Simulation summary

HSE06 predicts that the (01-111) surface of skippenite (Bi$_2$TeSe$_2$) in No. 166 (top layer Se, then Bi and Te, from the bulk band edges) has a CBM depth below vacuum of 4.27 eV.